First-principles data

Task: estimate the HSE12s result for Rh_Pd in Pd3In (space group Pm-3m) (1 in 24).
Answer: mean density of states in a window of roughly ±0.4 eV centred on E_F 0.503 states/eV per atom

Task: estimate the PBEsol result for Cu8Sb (space group I4/mmm).
Answer: B_0 147 GPa

Q: What does r2SCAN give for neutral V_Hf (next to 3 C and 3 N) in Hf8C5N3 (space group R-3m) (32-atom cell, from the pure elements)?
A: The energy of formation is 5.6 eV.

Q: What does PBEsol give for neutral V_B in La4B2N5 (space group C2/m) (33-atom cell, from the pure elements)?
A: The energy of formation is 3.5 eV.

Q: What does PET-OMat-S (machine-learned potential) give for V3C2 (space group Cmcm)?
A: The θ_D^el is 757.9 K.

Task: estimate the GAM result for neutral Hf_i in Hf5Ga2N3 (space group R-3m) (40-atom cell, from the pure elements) (remark: doubtful: it includes the strain energy of another functional's geometry).
Answer: energy of formation 3.1 eV

Q: What does HSE06 give for Cd3HgS4 (space group Pmn21)?
A: The lattice constant a is 8.357 Å, the unit-cell edge length b is 7.236 Å, the c-axis lattice parameter is 6.798 Å, the theoretical density is 5.381 g/cm^3, the average nearest-neighbor distance is 2.551 Å and the shortest interatomic distance is 2.547 Å.

Task: estimate the r2SCAN result for neutral V_In (4-fold site) in RhIn2S4 (space group Imma) (28-atom cell).
Answer: mean outward relaxation of the nearest neighbours around the defect -0.009 Å and maximum host-atom displacement 0.202 Å

Task: estimate the vdW-DF3-opt2 result for a (100)-oriented Cd2HgS2Se surface (space group Cmc2_1) (6.3 Å film).
Answer: conduction band minimum below the vacuum level 4.6 eV

Q: What does rVV10 give for an ultrathin sheet of NbReS4 (space group P-1) (1 layer)?
A: The formation energy is -0.8 eV per atom.

Task: estimate the HSEsol result for a (010)-oriented La5NiTe2 surface (space group Pbam) (18.8 Å film).
Answer: WF 2.8 eV

Task: estimate the r2SCAN result for LiCu2AgO4 (space group Pmm2).
Answer: avg. distance from Li to its 4 NNs 1.974 Å

Task: estimate the r²SCAN+rVV10 result for a neutral Fe vacancy (site 2 of 3) in Ti4Fe3Pd (space group P4/mmm) (32-atom cell, from the pure elements) (remark: doubtful: it includes the strain energy of another functional's geometry).
Answer: energy of formation 1.4 eV

Task: estimate the TM result for BiGaTeO6 (space group P312).
Answer: average electron effective mass 0.47 m_e

Q: What does HSE06 give for a (001)-oriented TiPd2 surface (space group I4/mmm) (12.9 Å film)?
A: The mean density of states in a window of roughly ±0.2 eV centred on E_F is 0.629 states/eV per atom.

Q: What does HSE06 give for Sn_Ga (next to 4 Sb) in Ga4Al2AsSb5 (space group P1) (1 in 12) (remark: doubtful: it includes the strain energy of another functional's geometry)?
A: The energy of substitution is 1.4 eV.